At the HSE06 on r2SCAN geometries level, an O atom (bonded to 2 In, 1 Ga and 1 Zn at 1.89 to 2.31 Å) in amorphous InGaZnO4 with a low mass density of 5.24 g cm⁻³ (defect-free, quenched sample 7) (remark: such values missed their lab check; a learned potential made the glass; the sign means little, as η is near 1) shows a quadrupole coupling C_Q of ¹⁷O of -2.09 MHz. At the transition-state theory on ωB97M-V//r2SCAN+rVV10 level, the reaction Hf(MeCp)2Me(OMe) → Hf(MeCp)2(OMe)* + Me* (Hf(MeCp)2Me(OMe) = methoxo(methyl)bis(methylcyclopentadienyl)hafnium) on non-crystalline TiO2 with 4.1 surface OH groups per square nanometer (1.46 nm² cell, gas at 10 Pa) (remark: r2SCAN+rVV10 missed its lab check on sticking probabilities; a lower path may exist; one patch of a glass that a learned potential made; the saddle covers only part of the step; with estimated vibrations) shows a log10 of the rate constant of the reaction from the adsorbed state in s⁻¹ (250 °C) of 3.2. According to RPBE ΔSCF on r2SCAN+rVV10 geometries, an N atom (bonded to 2 H and N, and to Si of the surface) of intact adsorbed N2H4 on bare Pnma-NiSi(010) (shortest cell edge along b) (coverage 0.89 per nm²) (remark: its lab check passed, but had no case like this; the thin slab distorts; the surface is metastable, as it has a lower form; at best metastable, as a reacted form is lower) has a core-level N 1s binding energy (from the Fermi level, calibrated to one measured line) of 401.47 eV. At the RPBE-D3//r2SCAN+rVV10 level, aluminum acetylacetonate Al(acac)3 on hydroxylated α-Al2O3(0001) with 15.3 bridging OH per nm² (coverage 0.73 per nm², intact) (remark: not checked against measurements) shows an adsorption energy (negative if bound) of -1.01 eV. At the r2SCAN+rVV10 level, the etch step (*O)3Hf(OH) + HF(g) + H2O(g) → (*O)3HfF + H2O(g) + H2O(g) (HF replacing OH, with H2O as the proton's relay; Hf in place of the reacting Si atom) on OH-terminated SiO2(101) (α-cristobalite, single silanols, 4.9 OH nm⁻²) (1.63 nm² cell) shows a zero-point correction to the reaction energy (from the separated reactants to the separated products) of 0.02 eV. At the B3LYP-D4/C-PCM level, the second intermediate in the aqueous cleavage of the Si-N bond of Si(NH2)3-NHSiH3 (a cluster model of silicon nitride) by H3PO4 with H3O⁺ (3 further explicit waters, etchant at 1 mol/L, its parts already together, associative path; at this point: adduct) shows a Si-N distance (bond to the leaving group) of 1.706 Å, a Si-O distance (new bond) of 1.645 Å and an angle between the new bond and the bond to the leaving group of 125 degrees. According to r2SCAN + transition-state theory with r2SCAN vibrations, V_AlV_Nb in Al3Nb intermetallic (space group #139) (D022 structure) (remark: this method missed its lab check on diffusion in compounds; a lower path may exist; uses lower magnetic states in which it wasn't relaxed) has a log10 of the defect's own diffusion coefficient in cm²/s at 300 °C (in the basal plane) of -25.3. According to transition-state theory on optB88-vdW//r2SCAN+rVV10, the reaction [C4H3N]H* + HfCp(NMe2)3 → [C4H3N]Hf(C5H5)(NMe2)2* + HNMe2 (HfCp(NMe2)3 = (cyclopentadienyl)tris(dimethylamido)hafnium) at a full inhibitor layer of pyrrole (bound by pyrrole → C4H4N* + ½ H2; 4.7 per nm²), less one molecule per cell, on bare tungsten(110) (1.48 nm² cell, gas at 10 Pa) (remark: not checked against measurements; from a constrained structure, not a true saddle; with estimated vibrations) has a log10 of the net rate per site in s⁻¹, ignoring competing reactions (150 °C) of -0.5, a log10 of the net rate per site in s⁻¹, ignoring competing reactions (250 °C) of -1.7 and a log10 of the net rate per site in s⁻¹, ignoring competing reactions (350 °C) of -2.5. At the HISS level, O vacancy with added Cl near the amorphous Al2O3/amorphous InGaZnO4 interface (2.4 Å into the amorphous InGaZnO4 from interface 1) (remark: one site in one model; a nearby site is lower; a lower state of another sort isn't counted; a lower structure may be missing; not checked against measurements) shows a passivation reaction energy (negative if exothermic) exchanging atoms with Cl2 molecules (Fermi level at mid-gap of amorphous InGaZnO4) of -1.14 eV and a passivation reaction energy (negative if exothermic) from HCl, releasing 1/2 H2 (Fermi level at mid-gap of amorphous InGaZnO4) of -0.12 eV. According to DFT-r2SCAN, YPtAl intermetallic (space group #62) (axes b < a < c) has a lattice constant a of 6.920 Å, a lattice constant b of 4.418 Å and a lattice constant c of 7.698 Å. At the DFT-r2SCAN level, the point defect H_{i} in Si (charge -1, C3v symmetry, local vibrational mode: the 2nd highest of 2, a bend or wag of H across its bond to Si, 2-fold degenerate) (remark: may depend on the cell's size and k-points) shows a harmonic wavenumber of 752 cm-1 and a harmonic wavenumber (D in place of the defect's H) of 546 cm-1. According to DFT-r2SCAN, an O atom (bonded to 1 Ga and 3 Zn; 2.76 Å from the defect) at an O vacancy holding one H (charge -1; as H on metal; the missing O was bonded to 2 Ga and 1 Zn; nearest metals Zn at 1.6 Å, Ga at 1.8 Å, Zn at 3.0 Å, Ga at 3.2 Å and Zn at 3.3 Å) in amorphous Ga-Zn-O with Ga:Zn = 1:2 (remark: not checked against measurements; a learned potential made the glass; metals trap two of the electrons, and in HSE06 such forms are almost never as stable as charge +1; without the cell's charged background, about 0.2 eV higher per unit of positive charge; with the core hole its sign may differ) has an initial-state O 1s binding-energy shift (relative to its element's mean in the defect-free film) of 0.50 eV and an initial-state O 1s binding-energy shift (relative to the same atom without the defect) of 0.17 eV. According to DFT-HSE06, oxygen vacancy in amorphous indium–gallium oxide (In:Ga atomic ratio 2:1) (mean over 3 sites with 3 In + 1 Ga around the O site) (remark: a learned potential made the glass; not checked against measurements; the RPA puts such levels lower in energy; leaves out sites that trap nothing; some of its traps are shallow in r2SCAN, and may ionise in a larger cell) has a transition level below conduction band (+2/0) of -0.59 eV. According to DFT-r2SCAN, Bi on Al's site in 2H-AlN (charge +2) has a displacement of Bi from the lattice site of 0.02 Å. According to r2SCAN ΔSCF on r2SCAN+rVV10 geometries, a C atom (bonded to 2 H and 2 C; one of 2 alike) of intact adsorbed tricarbonyl(1,3-cyclohexadiene)ruthenium on hydroxylated monoclinic HfO2(-111), with 2.3 terminal OH and 2.3 bridging OH per nm² (coverage 0.76 per nm²) (remark: not checked against measurements) has a core-level C 1s binding-energy shift (relative to C bonded to 2 H and 2 C in gaseous Ru(chd)(CO)3) of -0.12 eV, an initial-state part of the C 1s shift (relative to C bonded to 2 H and 2 C in gaseous Ru(chd)(CO)3) of 0.62 eV and a final-state (screening) part of the C 1s shift (relative to C bonded to 2 H and 2 C in gaseous Ru(chd)(CO)3) of -0.74 eV. According to r2SCAN+rVV10, a ferroelectric o-phase (Pca21) Hf0.5Zr0.5O2 (001) layer between two grounded Mo (110) contacts (8 cation planes thick, ordered alloy, bcc Mo strained to fit the film, abrupt single-domain model, polarization counted from cubic fluorite, with Y in place of all the outermost cations and 1/2 O removed for each outermost cation at its top interface, polarized toward the top interface, at the interface that the polarization points away from) (remark: not checked against measurements) has an areal density of contacts from the film's Hf to the electrode's Mo of 13.9 per nm², a shortest length of contacts from the film's Hf to the electrode's Mo of 2.93 Å and a mean length of contacts from the film's Hf to the electrode's Mo of 3.45 Å.